intermetallic SrNi2Ga2, (001) film, thickness: approx. 9 Å, indexing: ordered cell, substitution: Pt for outermost Ni
functional: SG4
density of states within about 0.2 eV of the Fermi level: 0.557 states/eV per atom

Nb4B2SnAs (space group P-6m2), (11-20) surface, 8.3 Å film
functional: PBEsol
surface energy: 2.71 J/m2